Simulation summary

Crystal & Symmetry & System & Method & Remark & Result \\
\hline
diamond (C) & - & H$_{\mathrm{i}}$–S$_{\mathrm{C}}$ pair, charge 0, Cs symmetry, local vibrational mode: the 2nd highest of 3, a bend or wag of H across its bond to S & r2SCAN & - & deuterium isotopic shift Δν in the harmonic approximation (D substituted for the defect H) -543.5 1/cm; harmonic H/D frequency ratio with the defect's H replaced by D 1.368 \\
rhombohedral perovskite LaAlO$_{3}$ & - & Si$_{\mathrm{Al}}$–N$_{\mathrm{O}}$ pair, charge 0, C1 symmetry, local vibrational mode: the only one, mainly a stretch of Si-N & r2SCAN & its lab check passed, but had no case like this & change in harmonic wavenumber when the defect's silicon-28 atom is replaced by silicon-30 -2.0 1/cm; harmonic wavenumber shift Δν for ¹⁵N-for-¹⁴N substitution at the defect's nitrogen atom -21.1 1/cm \\
4H-SiC & - & S$_{\mathrm{Si}}$ defect, 4H polytype, charge 0, Cs symmetry, local vibrational mode: the highest of 4 found about its light atoms, mostly of atoms other than the defect's S, in a phonon gap & r2SCAN & its lab check passed, but had no case like this & harmonic isotope shift for ³²S → ³⁴S at the S atom of the defect -0.7 1/cm \\
cubic CaF$_{2}$ & - & V$_{\mathrm{F}}$–O$_{\mathrm{F}}$ pair, charge -1, C2v symmetry, local vibrational mode: the highest of 3 & r2SCAN & - & harmonic wavenumber shift Δν on substituting ¹⁸O for ¹⁶O at the defect's oxygen site -18.6 1/cm \\
bixbyite In$_{2}$O$_{3}$ & - & F$_{\mathrm{O}}$–C$_{\mathrm{O}}$ pair, charge +1, C1 symmetry, local vibrational mode: the highest of 3, mainly a stretch of In-C & r2SCAN & its lab check passed, but had no case like this & ¹²C→¹³C isotope shift of the harmonic frequency for the defect's C atom -19.4 1/cm; harmonic wavenumber shift Δν for ¹⁸O-for-¹⁶O substitution at one oxygen atom 1.58 Å from the defect's carbon -5.6 1/cm \\
monoclinic ZrO2 & P21/c & Al on Zr's site next to C on O's site, charge +1, at a 3-fold site of O, C1 symmetry, local vibrational mode: the only one, an asymmetric O-C-Al stretch & r2SCAN & its lab check passed, but had no case like this & ¹²C→¹³C isotope shift of the harmonic frequency for the defect's C atom -25.7 1/cm; harmonic wavenumber shift Δν for ¹⁸O-for-¹⁶O substitution at one oxygen atom 1.43 Å from the defect's carbon -9.9 1/cm \\
zinc-blende GaAs & F-43m & Si on As's site next to a vacancy of As, charge 0, C1 symmetry, local vibrational mode: the highest of 3 & r2SCAN & - & change in harmonic wavenumber when the defect's silicon-28 atom is replaced by silicon-30 -10.9 1/cm \\
zinc blende GaP & - & H$_{\mathrm{i}}$–N$_{\mathrm{P}}$ pair, charge +1, C3v symmetry, local vibrational mode: the 4th highest of 4 & r2SCAN & - & deuterium isotopic shift Δν in the harmonic approximation (D substituted for the defect H) -8.5 1/cm; harmonic H/D frequency ratio with the defect's H replaced by D 1.020; harmonic wavenumber shift Δν for ¹⁵N-for-¹⁴N substitution at the defect's nitrogen atom -8.8 1/cm \\
zircon-type ZrSiO$_{4}$ & - & H$_{\mathrm{i}}$–P$_{\mathrm{Si}}$ pair, charge -2, C1 symmetry, local vibrational mode: the highest of 2, mainly a stretch of P-H & r2SCAN & the structure may be metastable in r2SCAN & deuterium isotopic shift Δν in the harmonic approximation (D substituted for the defect H) -720.0 1/cm; harmonic H/D frequency ratio with the defect's H replaced by D 1.393 \\
o-HfO$_{2}$ & Pca2$_{1}$, No. 29 & Si$_{\mathrm{Hf}}$–C$_{\mathrm{O}}$ pair, charge -2, at a 4-fold site of O, C1 symmetry, local vibrational mode: the highest of 2, mainly a stretch of Si-C & r2SCAN & its lab check passed, but had no case like this & change in harmonic wavenumber when the defect's silicon-28 atom is replaced by silicon-30 -3.1 1/cm; ¹²C→¹³C isotope shift of the harmonic frequency for the defect's C atom -23.5 1/cm \\
tungstenite (WS$_{2}$) & P6$_{3}$/mmc, No. 194 & V$_{\mathrm{S}}$–C$_{\mathrm{S}}$ pair, 2H polytype, at the measured lattice, charge -1, Cs but nearly C3v symmetry, local vibrational mode: the 2nd highest of 3, mainly a stretch of W-C & r2SCAN & - & ¹²C→¹³C isotope shift of the harmonic frequency for the defect's C atom -29.2 1/cm \\
zinc blende Si$_{0.5}$Ge$_{0.5}$ & - & Sb$_{\mathrm{Si}}$–B$_{\mathrm{Ge}}$ pair, an ordered alloy, charge 0, C3v symmetry, local vibrational mode: the highest of 3, 2-fold degenerate & r2SCAN & - & harmonic vibrational frequency shift on substituting ¹⁰B for the defect's ¹¹B 24.5 1/cm \\
wurtzite GaN & P63mc & As on N's site next to B on Ga's site, charge +1, Cs symmetry, local vibrational mode: the highest of 7 & r2SCAN & - & harmonic vibrational frequency shift on substituting ¹⁰B for the defect's ¹¹B 23.1 1/cm; isotopic shift in harmonic frequency on replacing ¹⁴N with ¹⁵N at a site 1.57 Å from the defect's B -4.4 1/cm \\
HfZrO4 & Pc & W on Hf's site next to interstitial O, polar orthorhombic phase, Hf and Zr in alternate (001) planes, charge 0, at a 3-fold site of O, C1 symmetry, local vibrational mode: the highest of 2, mainly a stretch of W-O & r2SCAN & its lab check passed, but had no case like this & harmonic wavenumber shift Δν on substituting ¹⁸O for ¹⁶O at the defect's oxygen site -12.5 1/cm \\
hexagonal La$_{2}$O$_{3}$ & - & Ge$_{\mathrm{La}}$–Al$_{\mathrm{La}}$ pair, charge -1, C1 but nearly Cs symmetry, local vibrational mode: the 2nd highest of 4, mainly a stretch of O-Al & r2SCAN & its lab check passed, but had no case like this & harmonic wavenumber shift Δν for ¹⁸O-for-¹⁶O substitution at one oxygen atom 1.79 Å from the defect's aluminum -17.9 1/cm \\
wurtzite AlN & P6$_{3}$mc, No. 186 & Si$_{\mathrm{Al}}$–B$_{\mathrm{Al}}$ pair, charge -1, C1 symmetry, local vibrational mode: the highest of 4, mainly a stretch of N-Si & r2SCAN & - & change in harmonic wavenumber when the defect's silicon-28 atom is replaced by silicon-30 -6.8 1/cm; isotopic shift in harmonic frequency on replacing ¹⁴N with ¹⁵N at a site 1.69 Å from the defect's Si -22.2 1/cm \\